Calculations on neutral Arᵢ in Tl₂ZrSe₃ (P2₁/m) (24-atom cell, from the pure elements) with HSE06 yield a formation energy of 2.0 eV.

Measurements on bulk InS (β, orthorhombic) find a smallest direct gap of 2.58 eV. With LDA, we obtain for a sheet of InS (R-3m) (3 layers) a calculated smallest direct gap of 1.033 eV.

With r2SCAN, we obtain for the (11-20) surface of Ti3TaGa2C2 (P3m1) (7.6 Å film) a density of states within about 0.2 eV of the Fermi level of 0.569 states/eV per atom.

Calculations on a (101̄0)-oriented surface of HfNiGa (P6̄2m) (11.8 Å film) with SG4 yield a density of states within about 0.2 eV of the Fermi level of 0.590 states/eV per atom.